Calculations on SnPtS4 (#12) with DFT-LDA (remark: doubtful: it includes the strain energy of another functional's geometry) yield a ΔE_f of -0.53 eV per atom.

Calculations on Ga4AlP4As (#44) with DFT (PBEsol) yield a ΔE_f of -0.41 eV per atom.

With SevenNet-0 (machine-learned potential), we obtain for YFe2Si2 (I4/mmm) a ΔE_f of -0.73 eV per atom.

With PET-MAD-S 1.6 (machine-learned potential), we obtain for Ga5P4As (Cm) a ΔE_f of -0.50 eV per atom.

Calculations on ordered Cs0.25Na0.75 (#123) with SCAN (remark: doubtful: it includes the strain energy of another functional's geometry) yield a ΔE_f of 0.05 eV per atom.

With DFT (PBE), we obtain for delta-TiN (remark: doubtful: it includes the strain energy of another functional's geometry) a ΔE_f of -1.73 eV per atom. In the lab, it shows a formation enthalpy of -80.5 kcal/mol (face-centred cubic).

With r2SCAN meta-GGA, we obtain for Co4IrPtNi2Si8 (#8) (remark: doubtful: it includes the strain energy of another functional's geometry) a ΔE_f of -0.52 eV per atom.

Calculations on CdZnSSe (#156) with PBEsol+D3(BJ) (remark: doubtful: it includes the strain energy of another functional's geometry) yield a ΔE_f of -0.61 eV per atom.

With DFT (PBEsol), we obtain for InCu2Sb (#187) (remark: doubtful: it includes the strain energy of another functional's geometry) a ΔE_f of -0.02 eV per atom.

Calculations on Ta2W2Mo2As5P (#8) with DFT-LDA yield a ΔE_f of -0.36 eV per atom.

Calculations on Ga2TeSe (P-6m2) with PBE+D4 yield a ΔE_f of -0.46 eV per atom.

Calculations on Hg3Zn3TeSe5 (#157) with DFT (PBEsol) yield a ΔE_f of -0.37 eV per atom.

With DFT (PBEsol), we obtain for perovskite SrTaNO2 (#140) a ΔE_f of -2.49 eV per atom.

Calculations on ordered Ga0.75Al0.25P (#121) with SevenNet-l3i5 (machine-learned potential) yield a ΔE_f of -0.48 eV per atom.

With DFT (PBE), we obtain for ordered Zr0.25Ti0.75N (#65) a ΔE_f of -1.69 eV per atom.

Calculations on InGa2P2As (#8) with DFT-LDA (remark: doubtful: it includes the strain energy of another functional's geometry) yield a ΔE_f of -0.30 eV per atom.

Calculations on In4ScAlAs5N (#156) with DFT (PBEsol) yield a ΔE_f of -0.24 eV per atom.

Calculations on Sc2GaAlO6 (#146) with DFT (PBE) yield a ΔE_f of -2.91 eV per atom.

Calculations on eta2-AlCu (#12) with SevenNet-0 (machine-learned potential) yield a ΔE_f of -0.23 eV per atom. In experiments on it, the formation enthalpy is -9.8 kcal/mol (298 K).

Calculations on AuCdSn2 (P-3m1) with DFT (PBEsol) yield a ΔE_f of -0.11 eV per atom.

Calculations on BaSr2Nb3O9 (#164) with DFT-LDA (remark: doubtful: it includes the strain energy of another functional's geometry) yield a ΔE_f of -3.18 eV per atom.

With SevenNet-0 (machine-learned potential), we obtain for Cd2SiO4 (Imma) a ΔE_f of -1.64 eV per atom.

With DFT (PBEsol), we obtain for ordered Ba0.25Sr0.75F2 (#221) a ΔE_f of -3.94 eV per atom.

With r2SCAN meta-GGA, we obtain for SrCaPCl (#123) a ΔE_f of -1.83 eV per atom.